Crystal  Symmetry  Case  Theory  Remark  Result
SrRh2Ga2  Fddd  dilute Cu solute  r2SCAN meta-GGA  it replaces Rh; with a chemical potential of -1.02 eV for the replaced atom  enthalpy of dissolution of the solute from its elemental form 0.55 eV
CaMg2N2  P-3m1  Mg vacancy  r2SCAN with HSE06 band edges  -  number of singly occupied orbitals in the -1 charge state 1; number of singly occupied orbitals in the -2 charge state 0.00
high-pressure clinoenstatite (MgO3Si)  -  Si interstitial  r2SCAN with HSE06 band edges  -  (4+/3+) thermodynamic transition level above the valence band edge 2.32 eV; (4+/3+) thermodynamic transition level below the conduction band edge 4.32 eV; (3+/2+) thermodynamic transition level above the valence band edge 3.51 eV; (3+/2+) thermodynamic transition level below the conduction band edge 3.13 eV; (2+/0) thermodynamic transition level above the valence band edge 4.31 eV; (2+/0) thermodynamic transition level below the conduction band edge 2.33 eV
layered perovskite Ca3O7Ti2  -  O interstitial  r2SCAN with HSE06 band edges  -  zero-phonon transition energy for hole capture by the q = -2 defect 2.44 eV; relaxation energy E_rel (hole capture, initial charge -2) 1.18 eV; average vibrational quantum for hole capture by a center of charge -2 48 meV; lower bound on the Huang–Rhys factor S for hole capture in charge state -2 24.7; ΔE_b (classical, nonradiative hole capture, q = -2) 0.34 eV; free-to-bound emission peak (radiative hole capture, initial q = -2) 1.26 eV